DFT results

C1 Sn2 Zr6 in Fm-3m | DFT-r2SCAN | 2p orbital population per C atom (occupied states): 3.2 | barycentre of the filled part of the C 2p band referenced to the Fermi energy: -3.55 eV
Ca2 La1 Li1 Te4 in P2/m | r2SCAN+rVV10 | ΔE_hull: 36 meV/atom | atomization energy per atom: 4.27 eV per atom | calculated density: 4.78 g cm⁻³ | DFT+SOC formation energy: -1.729 eV per atom
K6NpO6 in R-3 | r2SCAN+U | enthalpy of formation: -2.1 eV per atom
Ba4SbSe2Br in I4/mmm | r2SCAN+rVV10 | V/N: 39 Å³ per atom